DFT results

## amorphous SiO2 with 4.1 OH per nm², reaction O-[C4H12NSi]* + Hf(NEtMe)4 → O-Hf(NEtMe)3* + [C4H12NSi]NEtMe (Hf(NEtMe)4 = tetrakis(ethylmethylamido)hafnium) at a full inhibitor layer of bis(dimethylamino)dimethylsilane (bound by SiMe2(NMe2)2 + H* → SiC4H12N* + C2H7N; 2.1 per nm²), 1.45 nm² cell
r2SCAN+rVV10 results
remark: an unconfirmed saddle; one patch of a glass that a learned potential made; the slab has a lower form
Si–N distance between the reacting atoms in the transition state: 2.37 Å
Hf–O distance between the reacting atoms in the transition state: 4.27 Å
Si–O distance between the reacting atoms in the transition state: 1.77 Å
Hf–N distance between the reacting atoms in the transition state: 2.22 Å

## Sc-doped wurtzite AlN with Sc on 16.7% of cation sites, (0001) film, εxx = εyy = +2%, single SQS cell (Al40Sc8N48), single ferroelectric domain
r2SCAN+rVV10 results
remark: not checked against measurements
out-of-plane d33,f of a substrate-clamped film: 11.08 pm/V

## VCl2(NCO)⁻ formation by electron attachment to gas-phase VCl3(NCO) with loss of a neutral chlorine atom
ωB97M-V//ωB97X-D3(BJ) results
remark: not checked against measurements; far from the other functionals
thermochemical onset at 0 K: -0.21 eV

## amorphous TiO2 slab with a coverage of 4.1 OH nm⁻², holding the Ru(dmbd)(CO)2 fragment left when Ru(dmbd)(CO)3 loses CO, H2 adsorbed, 1.46 nm² supercell
transition-state theory on rev-vdW-DF2//r2SCAN+rVV10 results
remark: not checked against measurements; one patch of a glass that a learned potential made
Arrhenius E_des for intact molecular desorption at 250 °C: 0.09 eV
log10 k_des (k_des in s⁻¹) for desorption of the intact molecule at 150 °C: 12.4
log10 k_des (k_des in s⁻¹) for desorption of the intact molecule at 250 °C: 12.6
log10 k_des (k_des in s⁻¹) for desorption of the intact molecule at 350 °C: 12.8
log10 k_des (k_des in s⁻¹) for desorption of the intact molecule at 450 °C: 12.8

## Ga-doped wurtzite Al0.67Sc0.33N with Ga on 16.7% of cation sites, (0001) film under +2% biaxial strain, one quasirandom Al24Sc16Ga8N48 supercell, lowest of the unconstrained polarization-reversal paths found, 48 f.u. reversed
LDA results
remark: not checked against measurements
ferroelectric switching energy barrier: 58.5 meV per formula unit

## amorphous In-Ga-Zn oxide (In:Ga:Zn = 2:1:1), In atom (bonded to 5 O at 2.02 to 2.17 Å), defect-free, quenched sample 2
r2SCAN results
remark: such values missed their lab check, which had only other elements; a learned potential made the glass
C_Q(¹¹⁵In): -259 MHz
quadrupole asymmetry parameter η: 0.85

## HF2⁻-induced Ge–Ge cleavage of GeH2(OH)-GeH3 in water (cluster model for Ge), microsolvated by 3 additional H2O, c(etchant) = 1 mol/L, direct path without an adduct
ωB97M-V/C-PCM//B3LYP-D4 results
remark: this method missed its lab check; the change with temperature is unreliable; the vibrations don't confirm a saddle; ωB97M-V's barriers for Ge and SiGe are far above those from measured etch rates
per-bond log10 TST rate (rate in s⁻¹) for 1 M etchant at T = 80 °C: -6.9

## single Cu atom on freestanding 1H-WSe2 monolayer with an Se divacancy formed by removing the top and bottom Se atoms of one column
rev-vdW-DF2 on r2SCAN+rVV10 geometries results
remark: not checked against measurements
barrier to cross the sheet from its landing position: 2.45 eV

## gaseous In(hmds)⁻, doublet, anion of: (bis(trimethylsilyl)amido)indium
ωB97X-D3(BJ) results
ZPVE: 6.206 eV

## bare amorphous HfO2, reaction HfCl4 → HfCl3* + Cl* (dissociative adsorption), 1.19 nm² cell
rev-vdW-DF2//r2SCAN+rVV10 results
remark: not checked against measurements; includes a rearrangement of the surface; one patch of a glass that a learned potential made
adsorption energy E_ads of the reactant (negative = exothermic): -2.38 eV

## loss of one Cl atom from adsorbed SiClI2 to the surface, forming SiI2* and Cl*, on Si-terminated WSi2(112) in the tetragonal phase
harmonic transition-state theory on r2SCAN+rVV10//rev-vdW-DF2 results
remark: the same calculation in rev-vdW-DF2 missed its lab check on barriers; no saddle was found on the path
log10(kf/s⁻¹) at 200 °C: 11.0
log10(kf/s⁻¹) at 300 °C: 11.4
log10(kf/s⁻¹) at 400 °C: 11.7

## wurtzite ZnO, H interstitial (H_{i}), [defect] = 1×10²⁰ cm⁻³, q = +1, ignoring scattering from mobile carriers
HSE06 (partly with r2SCAN force constants) + T-matrix and Boltzmann transport results
remark: the same calculation in r2SCAN missed its lab check on dopants that give free carriers; the defect's scattering is probably a little low; rough, as an atom is too loosely held to be harmonic
phonon thermal conductivity normal to the c-axis at 300 K: 31.6 W/(m K)
phonon thermal conductivity parallel to the c-axis at T = 300 K: 31.4 W/(m K)

## substitutional fluorine impurity (F_O) in amorphous In-Ga-Zn-O of composition In:Ga:Zn = 5:1:3, EF at the CBM, chemical potentials referenced to ½F2 and ½O2
HSE06 results
remark: a learned potential made the glass; not checked against measurements; some sites trap no further electrons
formation energy spread (1σ) over sites at charge +1: 0.45 eV

## rock salt AlN with Lu on 25% of the cation sites, stress-free, one quasi-random Al36Lu12N48 cell
PBEsol results
remark: the same calculation in r2SCAN+rVV10 missed its lab check
total energy difference with respect to the wurtzite phase: 207.5 meV per formula unit

## gas-phase oxidative addition of H2 to [Rh(acac)(cod)] to give [RhH2(acac)(cod)], acac: acetylacetonate, cod: 1,5-cyclooctadiene
ωB97X-D3(BJ) results
remark: a species has a lower, rearranged form
ΔS of reaction at 1 bar and 298 K: -109.7 J/(mol K)
zero-point energy correction to the reaction enthalpy: 20.0 kJ/mol

## bare TiN(100), bis(cyclopentadienyl)ruthenium adsorbed on a full inhibitor layer of ethanol (bound by EtOH → C2H5O* + ½ H2; 6.7 per nm²), 1.78 nm² cell
r2SCAN+rVV10 results
closest H···H contact between the adsorbed molecule and the inhibitor layer: 2.16 Å
height of the precursor's Ru relative to the undisturbed layer's topmost non-H atom: 3.1 Å
net Bader charge on the adsorbed molecule: 0.00 e

## gas-phase dissociative electron attachment e⁻ + BMeCl → BMe + Cl⁻
CCSD(T)//ωB97X-D3(BJ) results
remark: not checked against measurements
thermochemical onset at 0 K: 0.40 eV

## adsorbed BF3 on the hydroxylated (-111) surface of monoclinic ZrO2, with 4.5 bridging OH groups per nm², molecular adsorbate, areal density 0.75 nm⁻²
r2SCAN+rVV10 results
remark: not checked against measurements; a bond of the surface opens
ΔE_ads (negative means binding): -2.29 eV

## PF3 adsorbed on the Al/Co-terminated CoAl(110) surface
detailed balance with unit sticking on RPBE//rev-vdW-DF2 results
remark: the same calculation in rev-vdW-DF2 missed its lab check on binding energies
log10(k_des/s⁻¹) at 200 °C: 3.3
log10(k_des/s⁻¹) at 300 °C: 5.6
log10(k_des/s⁻¹) at 400 °C: 7.1

## gas-phase ion-pair formation e⁻ + Si(tBu)F3 → SiF3⁻ + tBu⁺ + e⁻
PBE0-D3(BJ)//ωB97X-D3(BJ) results
remark: not checked against measurements
thermochemical onset at 0 K: 8.15 eV

## bare ruthenium(0001), reaction [C4H7O]* + Ru(tmm)(CO)3 → [C4H7O]Ru(tmm)(CO)2* + CO (Ru(tmm)(CO)3 = tricarbonyl(trimethylenemethane)ruthenium) at a full inhibitor layer of butanal (bound by butanal → C4H7O* + ½ H2; 3.8 per nm²), 1.57 nm² supercell
rev-vdW-DF2//r2SCAN+rVV10 results
remark: not checked against measurements; from a constrained structure, not a true saddle
saddle-point energy relative to the isolated reactants: 2.03 eV
Ea from the adsorbed state: 2.55 eV

## zinc blende GaN with Ca on 16.7% of the cation sites and Hf on 16.7% of the cation sites, stress-free, one quasi-random Ga32Ca8Hf8N48 cell
r2SCAN+rVV10 results
remark: not checked against measurements
a: 4.683 Å

## amorphous oxide of In and Zn in the atomic ratio 1:5, Zn atom (bonded to 4 O at 1.91 to 2.01 Å) (the higher in coupling of 2 such), pristine, quenched model 2
r2SCAN with semicore states results
remark: such values missed their lab check; a learned potential made the glass
zinc-67 quadrupolar coupling C_Q: 16.7 MHz

## β-Si3N4(0001) surface with 6.0 NH2/nm² and 6.0 NH/nm², reaction N-SiH3* + N → N-SiH2* + NH (hydrogen abstraction by a radical; following N-H* + SiH3(NiPr2) → N-SiH3* + HNiPr2; the grafted Si is bonded to one NH of the surface), 1.50 nm² supercell
r2SCAN+rVV10 results
remark: no other adsorption site was searched
ΔZPE of adsorption prior to reaction: 0.01 eV

## surface reaction Al(CH3CH(CH2)CH3)Br2(ads) → AlBr2(ads) + CH3CH(CH2)CH3(ads) on the Al termination of Al3Ta(110)
rev-vdW-DF2 results
remark: this method puts whole depositions too far uphill
ΔrE for separately adsorbed species: 0.54 eV

## In-Ga-Zn oxide (amorphous, 5:1:6 metal atomic ratio), O atom (bonded to 1 In and 3 Zn; 2.87 Å from the defect) at interstitial H (charge -1; as a hydroxyl; nearest metals In at 2.2 Å, Zn at 2.4 Å, Zn at 2.5 Å, In at 2.5 Å and In at 2.9 Å)
HSE06 on r2SCAN geometries results
remark: such values missed their lab check; a learned potential made the glass; metals trap two of the electrons, and in HSE06 such forms are almost never as stable as charge +1; includes a lasting rearrangement of the glass
¹⁷O quadrupole coupling constant (C_Q): 2.44 MHz

## Pt in Fm-3m, Nb on Pt's site
PBEsol results
remark: this method missed its lab check
principal value of the isotropic elastic dipole tensor, P (positive = expansive): 2.6 eV

## Pt_3 cluster on the clean W-terminated WC(0001) surface, prior to any reaction with the substrate
PBEsol results
remark: the same calculation in r2SCAN+rVV10 missed its lab check
energy of the heaped or upright form less the flat-lying form: 2.55 eV

## aqueous half-reaction [Cr(H2O)6]³⁺ + e⁻ ⇌ [Cr(H2O)6]²⁺
PBE0-D3(BJ)/SMD//B3LYP-D4 with 12 explicit outer waters results
remark: the method's mean absolute error on like measurements is 0.19 V
standard potential E° vs. SHE: -0.35 V

## pair of neutral Na and Te atoms in vacuum, lowest state found, referenced to the free atoms
scalar-relativistic r2SCAN results
remark: not checked against measurements; the basis may hold a barely bound electron too tightly
two-body interaction energy at 0.2 Å separation: 10205.2 eV
two-body interaction energy at 0.4 Å separation: 2074.0 eV

## TaCpN adsorbed on N-terminated ε-TaN(10-11)
optB88-vdW//rev-vdW-DF2 results
remark: the same calculation in rev-vdW-DF2 missed its lab check
ΔE_form (ref. Ta(s), CH4(g), NH3(g), H2(g)): 2.38 eV

## the gas-phase reaction Al(MeCp)(CH3)2 → Al(MeCp)(CH3) + CH3
ωB97M-V//PBE0-D3(BJ) results
remark: not checked against measurements
enthalpy of reaction at 298 K: 334.1 kJ/mol